First-principles data

We ran r2SCAN on Au5Pd6Zr (Cmmm, no. 65) and found that its mean energy for a set of vacant lattice sites is 1.11 eV.

We ran r2SCAN on TiRh3 (Pm-3m) and found that its mean energy for a set of vacant lattice sites is 2.50 eV.

We ran r2SCAN on LaPtGe (I41md) and found that its mean energy for a set of vacant lattice sites is 1.96 eV.

When half-Heusler NiMnSb is calculated with r2SCAN, the mean energy for a set of vacant lattice sites is 1.68 eV.

We ran PBEsol on V2Ti3Si3 (P6_3/mcm, no. 193) and found that its mean energy for a set of vacant lattice sites is 2.78 eV.

When AlSc3 (P6_3/mmc, no. 194) is calculated with r2SCAN, the mean energy for a set of vacant lattice sites is 1.78 eV.

When Al7Fe5Th (Imm2, no. 44) is calculated with r2SCAN, the mean energy for a set of vacant lattice sites is 1.88 eV.

We ran r2SCAN on Ga2NiCo (Fm-3m, no. 225) and found that its mean energy for a set of vacant lattice sites is 0.20 eV.

When α-Al2BaGe2 is calculated with r2SCAN, the mean energy for a set of vacant lattice sites is 1.82 eV.

We ran r2SCAN on Al11MnLa (C2/m, no. 12) and found that its mean energy for a set of vacant lattice sites is 0.55 eV.

We ran r2SCAN on CuLaGe2 (Cmcm, no. 63) and found that its mean energy for a set of vacant lattice sites is 1.12 eV.

When Al3NiTi2 (P6_3/mmc, no. 194) is calculated with r2SCAN, the mean energy for a set of vacant lattice sites is 2.16 eV.

We ran r2SCAN+rVV10 on BiSn2In (Pmmn, no. 59) and found that its mean energy for a set of vacant lattice sites is 0.63 eV.

When Al4Fe3Mn2 (P-3m1, no. 164) is calculated with r2SCAN, the mean energy for a set of vacant lattice sites is 0.29 eV.

We ran r2SCAN on BaRu2Ge2 (Fddd) and found that its mean energy for a set of vacant lattice sites is 2.61 eV.

We ran r2SCAN on CuAu5Si (P4/mmm) and found that its mean energy for a set of vacant lattice sites is 0.43 eV.

We ran r2SCAN on B20 NiSi (P213) and found that its mean energy for a set of vacant lattice sites is -0.36 eV.

We ran r2SCAN on RhRu (Pmma, no. 51) and found that its mean energy for a set of vacant lattice sites is 1.87 eV.

We ran r2SCAN on CaMg2Ga4 (C2/c) and found that its mean energy for a set of vacant lattice sites is 1.05 eV.

We ran r2SCAN on TlLa3 (Pm-3m, no. 221) and found that its mean energy for a set of vacant lattice sites is 1.07 eV.

When SnPtZr6 (Pm-3, no. 200) is calculated with r2SCAN, the mean energy for a set of vacant lattice sites is 2.38 eV.

We ran r2SCAN on CaY2Ga6 (P6/mmm) and found that its mean energy for a set of vacant lattice sites is 1.86 eV.

We ran r2SCAN on AlMn4V3 (Pmmm, no. 47) and found that its mean energy for a set of vacant lattice sites is 2.13 eV.

We ran r2SCAN+rVV10 on BiAu2Ca2 (Cmmm, no. 65) and found that its mean energy for a set of vacant lattice sites is 1.17 eV.

We ran r2SCAN+rVV10 on La4Sb3 (I-43d) and found that its mean energy for a set of vacant lattice sites is 1.65 eV.

We ran r2SCAN on Ga4Ni9Mn3 (P4/mmm, no. 123) and found that its mean energy for a set of vacant lattice sites is 1.04 eV.

We ran r2SCAN on Ni3LaGe2 (P6_3/mmc, no. 194) and found that its mean energy for a set of vacant lattice sites is 1.43 eV.

We ran r2SCAN on Mn2Nb9Ge8 (Pnma, no. 62) and found that its mean energy for a set of vacant lattice sites is 1.17 eV.

When In2IrLa (Cmcm, no. 63) is calculated with r2SCAN, the mean energy for a set of vacant lattice sites is 1.24 eV.

We ran r2SCAN on Ga4Rh5Fe (P4/mmm, no. 123) and found that its mean energy for a set of vacant lattice sites is 0.24 eV.

When Co4Fe3Mn (Im-3m, no. 229) is calculated with r2SCAN, the mean energy for a set of vacant lattice sites is 2.25 eV.

When Ni7Co2 (P-31m, no. 162) is calculated with r2SCAN, the mean energy for a set of vacant lattice sites is 1.58 eV.